* ZrIrIn5 intermetallic in P4/mmm, neutral vacant indium site (VIn) (11-fold site), 28-site supercell: hybrid DFT (HSE06) density of states N(E) averaged over approximately EF ± 0.4 eV 0.309 states/eV per atom
* Fe3B in Pnma: PBEsol+SOC density of states N(E) averaged over approximately EF ± 0.4 eV 1.019 states/eV per atom, largest atomic spin magnetic moment 2.063 μ_B, maximum absolute site-resolved orbital moment m_orb 0.043 μ_B
* Y8SbB18 in R3m, middle dopant pair: DFT (r2SCAN) density of states N(E) averaged over approximately EF ± 0.4 eV 0.265 states/eV per atom
* tin platinum selenide (SnPt3Se8) in P-3m1: GFN1-xTB (tight binding) density of states N(E) averaged over approximately EF ± 0.4 eV 0.433 states/eV per atom
* NbV4Pt5 in P4/mmm: DFT-LDA density of states N(E) averaged over approximately EF ± 0.4 eV 0.838 states/eV per atom
* V12AuGa3 intermetallic in Pmmm, neutral vacant gallium site (Va_Ga) (site 2 of 2), 32-site supercell: AM05 density of states N(E) averaged over approximately EF ± 0.4 eV 1.318 states/eV per atom
* Ni5PbAs in P4/mmm: DFT (PBEsol) density of states N(E) averaged over approximately EF ± 0.4 eV 0.559 states/eV per atom
* Hf2Fe2Ir4CoNi3Ga4 in Fmm2: DFT (PBEsol) density of states N(E) averaged over approximately EF ± 0.4 eV 0.614 states/eV per atom, spin polarization near the Fermi level -42.74 %, largest atomic spin magnetic moment 2.511 μ_B, mixing enthalpy with respect to P-4m2 HfFeIr2Co2Ga2 and P-4m2 HfFeIr2Ni2Ga2 -1.951 meV atom⁻¹
* CaPt2GeSi in P4/nmm: DFT (PBEsol) density of states N(E) averaged over approximately EF ± 0.4 eV 0.458 states/eV per atom
* CaCo4P2 in P42/mnm, neutral Co vacancy, 28-atom cell: DFT (r2SCAN) (remark: doubtful: the cells may be in different spin or electronic states, so their differences needn't come from the stated change) density of states N(E) averaged over approximately EF ± 0.4 eV 0.701 states/eV per atom, total spin magnetic moment of the cell 11.69 μ_B
* Ru2Cu3Al5 intermetallic in C2/m: r2SCAN+SOC density of states N(E) averaged over approximately EF ± 0.4 eV 0.296 states/eV per atom
* ZrCrB in P4/nmm, neutral Zr vacancy, 24-atom cell: LAK density of states N(E) averaged over approximately EF ± 0.4 eV 0.594 states/eV per atom, largest atomic spin magnetic moment 0.000 μ_B
* TiNbS4 in P2/m: r2SCAN+rVV10 density of states N(E) averaged over approximately EF ± 0.4 eV 0.441 states/eV per atom
* L12 AuCu3, indium at the gold position (InAu), 1 out of 8: optB86b-vdW density of states N(E) averaged over approximately EF ± 0.4 eV 0.305 states/eV per atom
* Pd3Cu3Sn2 intermetallic in Pmm2, neutral copper-on-palladium antisite defect (CuPd) (site 2 of 2), 32-site supercell: DFT (PBEsol) density of states N(E) averaged over approximately EF ± 0.4 eV 0.361 states/eV per atom
* strontium tantalum niobium oxide (SrTa2Nb2O6) in P4/mmm, neutral vacant oxygen site (VO) (3-fold site), 33-site supercell: DFT (PBEsol) density of states N(E) averaged over approximately EF ± 0.4 eV 0.279 states/eV per atom
* RhCo4 intermetallic in P-6m2, zinc at the cobalt position (ZnCo) (site 4 of 5), dopant: Zn, 12.5%: DFT-LDA density of states N(E) averaged over approximately EF ± 0.4 eV 1.138 states/eV per atom, spin polarization near the Fermi level -20.90 %, total spin magnetic moment of the cell 12 μ_B, largest atomic spin magnetic moment 1.740 μ_B
* beta-ZrSi in Cmcm, Hf substituting for Zr, 1 in 12: DFT (PBEsol) density of states N(E) averaged over approximately EF ± 0.4 eV 0.333 states/eV per atom
* CuGe2As3 in Cm: DFT (PBEsol) density of states N(E) averaged over approximately EF ± 0.4 eV 0.141 states/eV per atom
* Cu3AsS2Se2 in Fmm2, Sb substituting for As, 1 in 4: SOGGA density of states N(E) averaged over approximately EF ± 0.4 eV 0.334 states/eV per atom
* rubidium palladium fluoride (Rb2PdF5) in P4/mmm, neutral fluorine self-interstitial (F_i), 32-site supercell: DFT (PBEsol) (remark: doubtful: the average over energy may be far from the value at the Fermi level itself, and can even change the other way) density of states N(E) averaged over approximately EF ± 0.4 eV 0.217 states/eV per atom
* Hf3C2Si in P63/mmc: DFT (r2SCAN) density of states N(E) averaged over approximately EF ± 0.4 eV 0.260 states/eV per atom
* ZrSc15Pt8Zn4 intermetallic in R3m: DFT (PBEsol) density of states N(E) averaged over approximately EF ± 0.4 eV 0.762 states/eV per atom
* hafnium molybdenum nitride (HfMoN) in P4/nmm: DFT-LDA density of states N(E) averaged over approximately EF ± 0.4 eV 0.426 states/eV per atom